Computed values

| Crystal | Space group | Case | Theory | Result |
|---|---|---|---|---|
| AlB4N5 | I-4m2 | at 7.5 GPa | r²SCAN | volumetric strain -2.107 % |
| trigonal Ta2Nb3WC6 | P3m1 | - | HSEsol | calculated E_gap 0.0 eV |
| tetragonal Mg4RhAg | P4/mmm | pressure: 3 GPa | LDA | D(E) averaged from about 0.2 eV below to about 0.2 eV above E_F 0.281 states/eV per atom |
| tetragonal ordered Mg0.5Zn0.5SiN2 | I-4 | - | PET-OMAD-S+D3(BJ) (machine-learned potential) | ΔH_f -1.2 eV atom⁻¹ |